DFT results

When Zn at the Σ11 (332)[1-10] symmetric tilt grain boundary in fcc Cu (most stable site, one solute atom per 1.20 nm²) is calculated with r²SCAN, the nearest Cu neighbor distance of the Zn solute is 2.52 Å, the Bader charge of the zinc solute is 0.27 e and the Voronoi volume of the Zn solute is 13.2 Å^3.